Calculated properties

Crystal	Space group	Case	Theory	Result
w-AlN	-	pair made of a B atom occupying an Al lattice site and an Al-site vacancy, charge -1, spin 1, about C1 symmetry, nucleus: N with 1 B at 1.59 Å and 2 Al at 1.94 to 1.95 Å, with the most spin	hybrid DFT (HSE06)	isotropic ¹⁴N hyperfine coupling a 15.3 MHz; axial ¹⁴N hyperfine coupling b (A∥ = a + 2b) 19.1 MHz; quadrupole coupling eQVzz/h of ¹⁴N 4.55 MHz; field-gradient asymmetry η 0.48; net spin on the atom (in its Voronoi cell) 0.814 electrons; net s spin on the atom (in its PAW sphere) 0.021 electrons
BN	F-43m	B on N's site, charge -1, spin 1/2, about C3v symmetry, nucleus: N with 4 B at 1.55 to 1.57 Å, 2.64 Å from the atom with the most spin, mean of 3 alike	PBEsol on HSE06 geometries	isotropic ¹⁴N hyperfine coupling a 3.93 MHz; axial ¹⁴N hyperfine coupling b (A∥ = a + 2b) 1.83 MHz; quadrupole coupling eQVzz/h of ¹⁴N 0.30 MHz; net spin on the atom (in its Voronoi cell) 0.027 electrons
hexagonal GaN	-	pair made of an Al atom occupying a Ga lattice site and a Fe atom occupying a Ga lattice site, charge 0, spin 5/2, about C1 symmetry, nucleus: N with 3 Ga at 1.95 Å and 1 Fe at 1.97 Å, 1.97 Å from the atom with the most spin	hybrid DFT (HSE06)	isotropic ¹⁴N hyperfine coupling a 5.10 MHz; axial ¹⁴N hyperfine coupling b (A∥ = a + 2b) 0.97 MHz; quadrupole coupling eQVzz/h of ¹⁴N -0.75 MHz; field-gradient asymmetry η 0.02; net spin on the atom (in its Voronoi cell) 0.164 electrons; net s spin on the atom (in its PAW sphere) 0.010 electrons